Cu4Zn3Al2 (P-3m1), (10-10) surface, 14.3 Å film | r2SCAN (remark: doubtful: the cells may differ in a second way, such as a distortion that only some of them made, so their differences needn't come from the stated change) | work function: 4.37 eV
TiTaWAl, film with its surfaces parallel to the (110) planes, about 12 Å thick, with Ag for the outermost Al | LDA | work function: 4.88 eV
Sc2Pt2Ga3Al (Cm), (010) surface, 8.4 Å film | r2SCAN | work function: 4.43 eV
TaPd(1 1 0) surface (P4/mmm), 3.9 Å film | HISS | work function: 4.06 eV
PtNi2Ga(1 0 0) surface (I-4m2), 7.5 Å film | LDA | work function: 5.24 eV
Mg3Y3AuCu2(10-10) surface (P-62m), 12.8 Å film | HSE12 | work function: 3.06 eV
V4W3Cr (P4/mmm), (110) surface, 4.3 Å film | r2SCAN+rVV10 | work function: 4.83 eV
Ta5Mo(1 1 0) surface (P4/mmm), 4.6 Å film | r2SCAN+SOC | work function: 4.65 eV
PtSbSe(11-20) surface (P3m1), 7.8 Å film | HSE06 | work function: 4.63 eV
Au2InSn, film with its surfaces parallel to the (100) planes, about 8 Å thick ({11-20} on the underlying hexagonal axes), with Ag for the outermost In | HSE06 | work function: 4.46 eV
Ti5Pd(1 1 0) surface (P4/mmm), 6.1 Å film | PBEsol | work function: 4.01 eV
MgTaRh2(1 0 0) surface (I4/mmm), 8.4 Å film | HISS | work function: 4.49 eV